tetragonal Ba3Ga2O6 (space group #139) / hybrid DFT (HSE06) / mean electron effective mass: 0.39 m_e
monoclinic Pb5SnTe6 (space group #12) / N12 / volume: 33.7 Å³/atom